We ran r2SCAN+rVV10 on CdSc2S4 (space group Fd-3m) and found that its total magnetic moment per atom is 0.0 Bohr magnetons per atom.
When tetragonal Hf5BN4 (space group I4/m, no. 87) is calculated with r2SCAN+rVV10, the total magnetic moment per atom is 0.0 Bohr magnetons per atom.
When rhombohedral LaCdPO (space group R-3m, no. 166) is calculated with HSE06, the total magnetic moment per atom is 0.0 Bohr magnetons per atom.
When rhombohedral CdNiFe4O8 (space group R3m, no. 160) is calculated with r2SCAN+U, the total magnetic moment per atom is 0.9 Bohr magnetons per atom.
We ran r²SCAN on monoclinic IrMoO6 (space group P21/c, no. 14) and found that its total magnetic moment per atom is 0.0 Bohr magnetons per atom.
When rock-salt ZrSe (space group Fm-3m) is calculated with r²SCAN, the total magnetic moment per atom is 0.0 Bohr magnetons per atom.
When orthorhombic Sc3CoSb2 (space group Pnma, no. 62) is calculated with r²SCAN, the total magnetic moment per atom is 0.0 Bohr magnetons per atom.
We ran rev-vdW-DF2 on Bi2SeS2 (space group Pnma) and found that its total magnetic moment per atom is 0.0 Bohr magnetons per atom.